Simulation summary

La3YN4 (Pm-3m) by HSEsol (remark: doubtful: it includes the strain energy of another functional's geometry) -> E_mix (ref. LaN and YN, both Fm-3m) 66.78 meV per atom